potassium ferrite (R32)
functional: r2SCAN+U
ρ: 3.26 g cm⁻³
energy above the lowest-energy combination of other phases: 26 meV atom⁻¹

YGaF6 (Fm-3m)
functional: DFT-r2SCAN
magnetic moment: 0.00 μB/atom